Calculated properties

[Boltzmann equation in PET-MAD, on a structure that the potential relaxed and DFT didn't] KNaGa2Sb8 (Pmn21), temperature: 300: mean lattice thermal conductivity at 300 K by the Boltzmann equation in a learned potential = 0.71 W/(m K), lattice thermal conductivity in its best direction at 300 K by the Boltzmann equation in a learned potential = 1.43 W/(m K), lattice thermal conductivity in its worst direction at 300 K by the Boltzmann equation in a learned potential = 0.34 W/(m K), ratio of the best direction's lattice thermal conductivity to the worst's at 300 K by the Boltzmann equation in a learned potential = 4.20, mean lattice thermal conductivity with one isotope of each element at 300 K by the Boltzmann equation in a learned potential = 0.72 W/(m K), mean width of the phonons, as a share of their frequency, at 300 K by the Boltzmann equation in a learned potential = 3.62 %
[Boltzmann equation in PET-MAD, on a structure that the potential relaxed and DFT didn't] CuBeAuSiTe4 (I-4), temperature: 300: mean lattice thermal conductivity at 300 K by the Boltzmann equation in a learned potential = 0.76 W/(m K), lattice thermal conductivity in its best direction at 300 K by the Boltzmann equation in a learned potential = 0.81 W/(m K), lattice thermal conductivity in its worst direction at 300 K by the Boltzmann equation in a learned potential = 0.67 W/(m K), ratio of the best direction's lattice thermal conductivity to the worst's at 300 K by the Boltzmann equation in a learned potential = 1.22, mean lattice thermal conductivity with one isotope of each element at 300 K by the Boltzmann equation in a learned potential = 0.78 W/(m K), mean width of the phonons, as a share of their frequency, at 300 K by the Boltzmann equation in a learned potential = 4.96 %
[Boltzmann equation in PET-MAD, on a structure that the potential relaxed and DFT didn't] Zn4SbTe2I (I-42m, #121), temperature: 300: mean lattice thermal conductivity at 300 K by the Boltzmann equation in a learned potential = 2.92 W/(m K), lattice thermal conductivity in its best direction at 300 K by the Boltzmann equation in a learned potential = 2.96 W/(m K), lattice thermal conductivity in its worst direction at 300 K by the Boltzmann equation in a learned potential = 2.82 W/(m K), ratio of the best direction's lattice thermal conductivity to the worst's at 300 K by the Boltzmann equation in a learned potential = 1.05, mean lattice thermal conductivity with one isotope of each element at 300 K by the Boltzmann equation in a learned potential = 2.94 W/(m K), mean width of the phonons, as a share of their frequency, at 300 K by the Boltzmann equation in a learned potential = 2.93 %
[Boltzmann equation in PET-OMat, on a structure that the potential relaxed and DFT didn't] RbNaScMoO4 (R3m, #160), temperature: 300: mean lattice thermal conductivity at 300 K by the Boltzmann equation in a learned potential = 6.39 W/(m K), lattice thermal conductivity in its best direction at 300 K by the Boltzmann equation in a learned potential = 8.32 W/(m K), lattice thermal conductivity in its worst direction at 300 K by the Boltzmann equation in a learned potential = 2.55 W/(m K), ratio of the best direction's lattice thermal conductivity to the worst's at 300 K by the Boltzmann equation in a learned potential = 3.26, mean lattice thermal conductivity with one isotope of each element at 300 K by the Boltzmann equation in a learned potential = 6.51 W/(m K), mean width of the phonons, as a share of their frequency, at 300 K by the Boltzmann equation in a learned potential = 2.49 %
[Boltzmann equation in PET-MAD, on a structure that the potential relaxed and DFT didn't] Lu4Ti3O12 (P1), temperature: 300: mean lattice thermal conductivity at 300 K by the Boltzmann equation in a learned potential = 4.00 W/(m K), lattice thermal conductivity in its best direction at 300 K by the Boltzmann equation in a learned potential = 4.67 W/(m K), lattice thermal conductivity in its worst direction at 300 K by the Boltzmann equation in a learned potential = 3.26 W/(m K), ratio of the best direction's lattice thermal conductivity to the worst's at 300 K by the Boltzmann equation in a learned potential = 1.43, mean lattice thermal conductivity with one isotope of each element at 300 K by the Boltzmann equation in a learned potential = 4.01 W/(m K), mean width of the phonons, as a share of their frequency, at 300 K by the Boltzmann equation in a learned potential = 2.96 %
[Boltzmann equation in PET-MAD, on a structure that the potential relaxed and DFT didn't] Ga3PTe3 (Cc, #9), temperature: 300: mean lattice thermal conductivity at 300 K by the Boltzmann equation in a learned potential = 5.46 W/(m K), lattice thermal conductivity in its best direction at 300 K by the Boltzmann equation in a learned potential = 6.25 W/(m K), lattice thermal conductivity in its worst direction at 300 K by the Boltzmann equation in a learned potential = 3.95 W/(m K), ratio of the best direction's lattice thermal conductivity to the worst's at 300 K by the Boltzmann equation in a learned potential = 1.58, mean lattice thermal conductivity with one isotope of each element at 300 K by the Boltzmann equation in a learned potential = 5.61 W/(m K), mean width of the phonons, as a share of their frequency, at 300 K by the Boltzmann equation in a learned potential = 0.78 %
[Boltzmann equation in PET-OMat, on a structure that the potential relaxed and DFT didn't] LuBO3 (lutetium orthoborate) (C2/c, #15), temperature: 300: mean lattice thermal conductivity at 300 K by the Boltzmann equation in a learned potential = 3.53 W/(m K), mean lattice thermal conductivity with one isotope of each element at 300 K by the Boltzmann equation in a learned potential = 3.54 W/(m K), mean width of the phonons, as a share of their frequency, at 300 K by the Boltzmann equation in a learned potential = 3.01 %, share of the lattice thermal conductivity that is tunnelling between modes at 300 K by the Boltzmann equation in a learned potential = 12.54 %, share of the heat-carrying phonons' scattering that is by four-phonon collisions at 300 K by the Boltzmann equation in a learned potential = 5.1 %, free path beyond which half of the heat is carried at 300 K by the Boltzmann equation in a learned potential = 51.6 nm
[Boltzmann equation in PET-MAD, on a structure that the potential relaxed and DFT didn't] BeTe (beryllium telluride) (F-43m, #216), temperature: 300: mean lattice thermal conductivity at 300 K by the Boltzmann equation in a learned potential = 74.89 W/(m K), lattice thermal conductivity in its best direction at 300 K by the Boltzmann equation in a learned potential = 74.89 W/(m K), lattice thermal conductivity in its worst direction at 300 K by the Boltzmann equation in a learned potential = 74.89 W/(m K), ratio of the best direction's lattice thermal conductivity to the worst's at 300 K by the Boltzmann equation in a learned potential = 1.00, mean lattice thermal conductivity with one isotope of each element at 300 K by the Boltzmann equation in a learned potential = 122.83 W/(m K), mean width of the phonons, as a share of their frequency, at 300 K by the Boltzmann equation in a learned potential = 0.31 %
[Boltzmann equation in PET-MAD, on a structure that the potential relaxed and DFT didn't] Ba2Te7O16 (P1, #1), temperature: 300: mean lattice thermal conductivity at 300 K by the Boltzmann equation in a learned potential = 0.60 W/(m K), lattice thermal conductivity in its best direction at 300 K by the Boltzmann equation in a learned potential = 0.75 W/(m K), lattice thermal conductivity in its worst direction at 300 K by the Boltzmann equation in a learned potential = 0.50 W/(m K), ratio of the best direction's lattice thermal conductivity to the worst's at 300 K by the Boltzmann equation in a learned potential = 1.49, mean lattice thermal conductivity with one isotope of each element at 300 K by the Boltzmann equation in a learned potential = 0.60 W/(m K), mean width of the phonons, as a share of their frequency, at 300 K by the Boltzmann equation in a learned potential = 7.92 %
[Boltzmann equation in PET-MAD, on a structure that the potential relaxed and DFT didn't] La2YMg6Nb3N12 (C2, #5), temperature: 300: mean lattice thermal conductivity at 300 K by the Boltzmann equation in a learned potential = 2.22 W/(m K), mean lattice thermal conductivity with one isotope of each element at 300 K by the Boltzmann equation in a learned potential = 2.23 W/(m K), mean width of the phonons, as a share of their frequency, at 300 K by the Boltzmann equation in a learned potential = 2.56 %, share of the lattice thermal conductivity that is tunnelling between modes at 300 K by the Boltzmann equation in a learned potential = 21.75 %, share of the heat-carrying phonons' scattering that is by four-phonon collisions at 300 K by the Boltzmann equation in a learned potential = 3.2 %, free path beyond which half of the heat is carried at 300 K by the Boltzmann equation in a learned potential = 26.0 nm
[Boltzmann equation in PET-OMat, on a structure that the potential relaxed and DFT didn't] NaWO2 (R-3m), temperature: 300: mean lattice thermal conductivity at 300 K by the Boltzmann equation in a learned potential = 13.27 W/(m K), lattice thermal conductivity in its best direction at 300 K by the Boltzmann equation in a learned potential = 18.58 W/(m K), lattice thermal conductivity in its worst direction at 300 K by the Boltzmann equation in a learned potential = 2.65 W/(m K), ratio of the best direction's lattice thermal conductivity to the worst's at 300 K by the Boltzmann equation in a learned potential = 7.03, mean lattice thermal conductivity with one isotope of each element at 300 K by the Boltzmann equation in a learned potential = 13.40 W/(m K), mean width of the phonons, as a share of their frequency, at 300 K by the Boltzmann equation in a learned potential = 1.84 %
[Boltzmann equation in PET-MAD, on a structure that the potential relaxed and DFT didn't] AgCuAuTaTe4 (P3m1, #156), temperature: 300: mean lattice thermal conductivity at 300 K by the Boltzmann equation in a learned potential = 1.11 W/(m K), lattice thermal conductivity in its best direction at 300 K by the Boltzmann equation in a learned potential = 1.14 W/(m K), lattice thermal conductivity in its worst direction at 300 K by the Boltzmann equation in a learned potential = 1.10 W/(m K), ratio of the best direction's lattice thermal conductivity to the worst's at 300 K by the Boltzmann equation in a learned potential = 1.04, mean lattice thermal conductivity with one isotope of each element at 300 K by the Boltzmann equation in a learned potential = 1.12 W/(m K), mean width of the phonons, as a share of their frequency, at 300 K by the Boltzmann equation in a learned potential = 3.14 %
[Boltzmann equation in PET-MAD, on a structure that the potential relaxed and DFT didn't] AuScO2 (P63/mmc, #194), temperature: 300: mean lattice thermal conductivity at 300 K by the Boltzmann equation in a learned potential = 20.49 W/(m K), lattice thermal conductivity in its best direction at 300 K by the Boltzmann equation in a learned potential = 26.96 W/(m K), lattice thermal conductivity in its worst direction at 300 K by the Boltzmann equation in a learned potential = 17.25 W/(m K), ratio of the best direction's lattice thermal conductivity to the worst's at 300 K by the Boltzmann equation in a learned potential = 1.56, mean lattice thermal conductivity with one isotope of each element at 300 K by the Boltzmann equation in a learned potential = 20.49 W/(m K), mean width of the phonons, as a share of their frequency, at 300 K by the Boltzmann equation in a learned potential = 1.28 %
[Boltzmann equation in PET-MAD, on a structure that the potential relaxed and DFT didn't] KVW2S6 (P-62m, #189), temperature: 300: mean lattice thermal conductivity at 300 K by the Boltzmann equation in a learned potential = 10.91 W/(m K), lattice thermal conductivity in its best direction at 300 K by the Boltzmann equation in a learned potential = 15.80 W/(m K), lattice thermal conductivity in its worst direction at 300 K by the Boltzmann equation in a learned potential = 1.13 W/(m K), ratio of the best direction's lattice thermal conductivity to the worst's at 300 K by the Boltzmann equation in a learned potential = 13.92, mean lattice thermal conductivity with one isotope of each element at 300 K by the Boltzmann equation in a learned potential = 11.12 W/(m K), mean width of the phonons, as a share of their frequency, at 300 K by the Boltzmann equation in a learned potential = 0.70 %
[Boltzmann equation in PET-MAD, on a structure that the potential relaxed and DFT didn't] CuMgO2 (C2/m, #12), temperature: 300: mean lattice thermal conductivity at 300 K by the Boltzmann equation in a learned potential = 15.51 W/(m K), lattice thermal conductivity in its best direction at 300 K by the Boltzmann equation in a learned potential = 17.99 W/(m K), lattice thermal conductivity in its worst direction at 300 K by the Boltzmann equation in a learned potential = 11.45 W/(m K), ratio of the best direction's lattice thermal conductivity to the worst's at 300 K by the Boltzmann equation in a learned potential = 1.57, mean lattice thermal conductivity with one isotope of each element at 300 K by the Boltzmann equation in a learned potential = 15.82 W/(m K), mean width of the phonons, as a share of their frequency, at 300 K by the Boltzmann equation in a learned potential = 2.07 %
[Boltzmann equation in PET-MAD, on a structure that the potential relaxed and DFT didn't] TiGeO4 (Cmmm, #65), temperature: 300: mean lattice thermal conductivity at 300 K by the Boltzmann equation in a learned potential = 17.70 W/(m K), lattice thermal conductivity in its best direction at 300 K by the Boltzmann equation in a learned potential = 24.88 W/(m K), lattice thermal conductivity in its worst direction at 300 K by the Boltzmann equation in a learned potential = 12.76 W/(m K), ratio of the best direction's lattice thermal conductivity to the worst's at 300 K by the Boltzmann equation in a learned potential = 1.95, mean lattice thermal conductivity with one isotope of each element at 300 K by the Boltzmann equation in a learned potential = 17.97 W/(m K), mean width of the phonons, as a share of their frequency, at 300 K by the Boltzmann equation in a learned potential = 2.47 %
[Boltzmann equation in PET-MAD, on a structure that the potential relaxed and DFT didn't] MgBeSiTe4 (P222, #16), temperature: 300: mean lattice thermal conductivity at 300 K by the Boltzmann equation in a learned potential = 7.74 W/(m K), lattice thermal conductivity in its best direction at 300 K by the Boltzmann equation in a learned potential = 9.38 W/(m K), lattice thermal conductivity in its worst direction at 300 K by the Boltzmann equation in a learned potential = 4.52 W/(m K), ratio of the best direction's lattice thermal conductivity to the worst's at 300 K by the Boltzmann equation in a learned potential = 2.07, mean lattice thermal conductivity with one isotope of each element at 300 K by the Boltzmann equation in a learned potential = 8.08 W/(m K), mean width of the phonons, as a share of their frequency, at 300 K by the Boltzmann equation in a learned potential = 0.80 %
[Boltzmann equation in PET-MAD, on a structure that the potential relaxed and DFT didn't] Li2In5P3Te2S2 (I-4m2, #119), temperature: 300: mean lattice thermal conductivity at 300 K by the Boltzmann equation in a learned potential = 11.87 W/(m K), mean lattice thermal conductivity with one isotope of each element at 300 K by the Boltzmann equation in a learned potential = 12.41 W/(m K), mean width of the phonons, as a share of their frequency, at 300 K by the Boltzmann equation in a learned potential = 0.96 %, share of the lattice thermal conductivity that is tunnelling between modes at 300 K by the Boltzmann equation in a learned potential = 1.00 %, share of the heat-carrying phonons' scattering that is by four-phonon collisions at 300 K by the Boltzmann equation in a learned potential = 14.7 %, free path beyond which half of the heat is carried at 300 K by the Boltzmann equation in a learned potential = 101.6 nm
[Boltzmann equation in PET-OMat, on a structure that the potential relaxed and DFT didn't] HoCuO2 (P63/mmc), temperature: 300: mean lattice thermal conductivity at 300 K by the Boltzmann equation in a learned potential = 17.93 W/(m K), lattice thermal conductivity in its best direction at 300 K by the Boltzmann equation in a learned potential = 21.51 W/(m K), lattice thermal conductivity in its worst direction at 300 K by the Boltzmann equation in a learned potential = 16.14 W/(m K), ratio of the best direction's lattice thermal conductivity to the worst's at 300 K by the Boltzmann equation in a learned potential = 1.33, mean lattice thermal conductivity with one isotope of each element at 300 K by the Boltzmann equation in a learned potential = 18.04 W/(m K), mean width of the phonons, as a share of their frequency, at 300 K by the Boltzmann equation in a learned potential = 1.96 %
[Boltzmann equation in PET-MAD, on a structure that the potential relaxed and DFT didn't] Co2Ga2GeO8 (C2/m), temperature: 300: mean lattice thermal conductivity at 300 K by the Boltzmann equation in a learned potential = 22.89 W/(m K), lattice thermal conductivity in its best direction at 300 K by the Boltzmann equation in a learned potential = 38.53 W/(m K), lattice thermal conductivity in its worst direction at 300 K by the Boltzmann equation in a learned potential = 11.37 W/(m K), ratio of the best direction's lattice thermal conductivity to the worst's at 300 K by the Boltzmann equation in a learned potential = 3.39, mean lattice thermal conductivity with one isotope of each element at 300 K by the Boltzmann equation in a learned potential = 23.25 W/(m K), mean width of the phonons, as a share of their frequency, at 300 K by the Boltzmann equation in a learned potential = 0.90 %
[Boltzmann equation in PET-MAD, on a structure that the potential relaxed and DFT didn't] RbAlTe2 (C2/c, #15), temperature: 300: mean lattice thermal conductivity at 300 K by the Boltzmann equation in a learned potential = 0.34 W/(m K), lattice thermal conductivity in its best direction at 300 K by the Boltzmann equation in a learned potential = 0.40 W/(m K), lattice thermal conductivity in its worst direction at 300 K by the Boltzmann equation in a learned potential = 0.21 W/(m K), ratio of the best direction's lattice thermal conductivity to the worst's at 300 K by the Boltzmann equation in a learned potential = 1.89, mean lattice thermal conductivity with one isotope of each element at 300 K by the Boltzmann equation in a learned potential = 0.34 W/(m K), mean width of the phonons, as a share of their frequency, at 300 K by the Boltzmann equation in a learned potential = 6.02 %
[Boltzmann equation in PET-MAD, on a structure that the potential relaxed and DFT didn't] TlBaMg3V3O12 (C2/c, #15), temperature: 300: mean lattice thermal conductivity at 300 K by the Boltzmann equation in a learned potential = 1.37 W/(m K), lattice thermal conductivity in its best direction at 300 K by the Boltzmann equation in a learned potential = 1.68 W/(m K), lattice thermal conductivity in its worst direction at 300 K by the Boltzmann equation in a learned potential = 1.10 W/(m K), ratio of the best direction's lattice thermal conductivity to the worst's at 300 K by the Boltzmann equation in a learned potential = 1.53, mean lattice thermal conductivity with one isotope of each element at 300 K by the Boltzmann equation in a learned potential = 1.38 W/(m K), mean width of the phonons, as a share of their frequency, at 300 K by the Boltzmann equation in a learned potential = 3.32 %
[Boltzmann equation in PET-OMat, on a structure that the potential relaxed and DFT didn't] NaVSi2O6 (C2/c, #15), temperature: 300, grain: 50: mean lattice thermal conductivity at 300 K by the Boltzmann equation in a learned potential = 6.63 W/(m K), lattice thermal conductivity in its best direction at 300 K by the Boltzmann equation in a learned potential = 8.80 W/(m K), lattice thermal conductivity in its worst direction at 300 K by the Boltzmann equation in a learned potential = 5.13 W/(m K), ratio of the best direction's lattice thermal conductivity to the worst's at 300 K by the Boltzmann equation in a learned potential = 1.71, mean lattice thermal conductivity with one isotope of each element at 300 K by the Boltzmann equation in a learned potential = 6.64 W/(m K), mean width of the phonons, as a share of their frequency, at 300 K by the Boltzmann equation in a learned potential = 1.62 %
[Boltzmann equation in PET-MAD, on a structure that the potential relaxed and DFT didn't] HfO2 (hafnium dioxide) (P42/mnm, #136), temperature: 300: mean lattice thermal conductivity at 300 K by the Boltzmann equation in a learned potential = 25.03 W/(m K), lattice thermal conductivity in its best direction at 300 K by the Boltzmann equation in a learned potential = 31.18 W/(m K), lattice thermal conductivity in its worst direction at 300 K by the Boltzmann equation in a learned potential = 21.96 W/(m K), ratio of the best direction's lattice thermal conductivity to the worst's at 300 K by the Boltzmann equation in a learned potential = 1.42, mean lattice thermal conductivity with one isotope of each element at 300 K by the Boltzmann equation in a learned potential = 25.18 W/(m K), mean width of the phonons, as a share of their frequency, at 300 K by the Boltzmann equation in a learned potential = 1.41 %; vs experiment: HfO2 (monoclinic, P21/c): thermal conductivity 1.14 W/(m K)